Simulation summary

Within r²SCAN, Sc3Sb2Se (space group Immm) is found to have a width of the energy window where the principal components of Re ε differ in sign of 0.00 eV, a CIE 1976 a,b chroma of 1, a L* colour parameter of 69, an a* (+ red, − green) of 0.00, a colour coordinate b* of -1 and a plasma energy (minimum over polarisation directions) of 3.54 eV.
Nb6RhPd (space group Pm-3) was studied in r²SCAN, where its width of the energy window where the principal components of Re ε differ in sign equals 0.00 eV, its CIE 1976 a,b chroma equals 2, its L* colour parameter equals 86, its a* (+ red, − green) equals -2, its colour coordinate b* equals 0.0 and its plasma energy (minimum over polarisation directions) equals 2.90 eV.
La2Te (space group I4/mmm) was studied in r2SCAN+rVV10, where its width of the energy window where the principal components of Re ε differ in sign equals 0.00 eV, its CIE 1976 a,b chroma equals 19, its L* colour parameter equals 79, its a* (+ red, − green) equals -3, its colour coordinate b* equals 18.9 and its plasma energy (minimum over polarisation directions) equals 2.14 eV.
Within r²SCAN, Pd2Al13 (space group P-1) is found to have a width of the energy window where the principal components of Re ε differ in sign of 0.00 eV, a CIE 1976 a,b chroma of 1, a L* colour parameter of 91, an a* (+ red, − green) of 1, a colour coordinate b* of 0.0 and a plasma energy (minimum over polarisation directions) of 5.95 eV.
Ta5Ge3B (space group P6_3/mcm) was studied in r²SCAN, where its width of the energy window where the principal components of Re ε differ in sign equals 0.00 eV, its CIE 1976 a,b chroma equals 4, its L* colour parameter equals 78, its a* (+ red, − green) equals 0.00, its colour coordinate b* equals 4 and its plasma energy (minimum over polarisation directions) equals 3.41 eV.
Within r²SCAN, hP12-WB2 is found to have a width of the energy window where the principal components of Re ε differ in sign of 0.00 eV, a CIE 1976 a,b chroma of 7, a L* colour parameter of 75, an a* (+ red, − green) of 3, a colour coordinate b* of 5.8 and a plasma energy (minimum over polarisation directions) of 5.16 eV.
ordered Hg0.2Cd0.8 (space group I4/mmm) was studied in r²SCAN, where its width of the energy window where the principal components of Re ε differ in sign equals 0.00 eV, its CIE 1976 a,b chroma equals 2, its L* colour parameter equals 94, its a* (+ red, − green) equals -1, its colour coordinate b* equals -2 and its plasma energy (minimum over polarisation directions) equals 7.56 eV.
Within r²SCAN, HoTaC2 (space group R-3m) is found to have a width of the energy window where the principal components of Re ε differ in sign of 0.00 eV, a CIE 1976 a,b chroma of 4, a L* colour parameter of 74, an a* (+ red, − green) of -1, a colour coordinate b* of 4 and a plasma energy (minimum over polarisation directions) of 3.32 eV.
Within r²SCAN, Lu2CoAl3 (space group P6_3/mmc) is found to have a width of the energy window where the principal components of Re ε differ in sign of 0.00 eV, a CIE 1976 a,b chroma of 3, a L* colour parameter of 79, an a* (+ red, − green) of -2, a colour coordinate b* of 3 and a plasma energy (minimum over polarisation directions) of 2.35 eV.
Within r2SCAN+rVV10, Cs6SiS4 (space group P6_3mc) is found to have a width of the energy window where the principal components of Re ε differ in sign of 0.00 eV, a CIE 1976 a,b chroma of 4, a L* colour parameter of 34, an a* (+ red, − green) of 4, a colour coordinate b* of 1 and a plasma energy (minimum over polarisation directions) of 0.79 eV.
Hf2CoIn (space group C2/m) was studied in r²SCAN, where its width of the energy window where the principal components of Re ε differ in sign equals 0.00 eV, its CIE 1976 a,b chroma equals 3, its L* colour parameter equals 76, its a* (+ red, − green) equals 2, its colour coordinate b* equals 3 and its plasma energy (minimum over polarisation directions) equals 2.06 eV.
Within r²SCAN, Zr5Al3 (space group I4/mcm) is found to have a width of the energy window where the principal components of Re ε differ in sign of 0.00 eV, a CIE 1976 a,b chroma of 2, a L* colour parameter of 79, an a* (+ red, − green) of 1, a colour coordinate b* of 2 and a plasma energy (minimum over polarisation directions) of 1.75 eV.